| Compound | Space group | Case | Theory | Remark | Result |
|---|---|---|---|---|---|
| C54 TiGe$_2$(001) slab | - | 11.0 Å film | DFT-r2SCAN | - | D(E) averaged from about 0.2 eV below to about 0.2 eV above E$_F$ 0.680 states/eV per atom |
| Ga2TeSe | Cm | sheet, 2 layers | PBE0@PBE | doubtful | VBM depth below vacuum 6.03 eV |